DFT results

compound; symmetry; case; functional; remark; result
ScTaGa2As2; F222; (110) surface, 4.4 Å film; GGA-PBEsol; -; near-Fermi-level density of states (DOS, window half-width ≈ 0.2 eV) 0.433 states/eV per atom
Mn-Fe-Ni compound MnFeNi₂; P4/mmm; (110) face, 7.4 Å film; DFT-LDA; -; "near-Fermi-level density of states (DOS, window half-width ≈ 0.2 eV) 1.051 states/eV per atom; spin polarization near EF -37.86 %; maximum local spin moment 3.766 Bohr magnetons"
PtTe (platinum telluride); R-3m; 2D slab, 4 layers; DFT-LDA; -; near-Fermi-level density of states (DOS, window half-width ≈ 0.2 eV) 0.488 states/eV per atom
MoN; P63/mmc; -; DFT-LDA; -; near-Fermi-level density of states (DOS, window half-width ≈ 0.2 eV) 0.371 states/eV per atom
sodium iron arsenide; P4/nmm; (100) face, 7.7 Å film; WC; doubtful; near-Fermi-level density of states (DOS, window half-width ≈ 0.2 eV) 1.195 states/eV per atom
HfTaN₂ (hafnium tantalum nitride); P-6m2; (11-20) face, 7.6 Å film; GGA-PBE; -; near-Fermi-level density of states (DOS, window half-width ≈ 0.2 eV) 0.540 states/eV per atom
TaNb3; Fm-3m; (110) surface, 9.4 Å film; GGA-PBEsol; -; near-Fermi-level density of states (DOS, window half-width ≈ 0.2 eV) 1.348 states/eV per atom
ScVC₂ (scandium vanadium carbide); R-3m; (11-20) face, 4.6 Å film; GGA-PBE; -; near-Fermi-level density of states (DOS, window half-width ≈ 0.2 eV) 0.580 states/eV per atom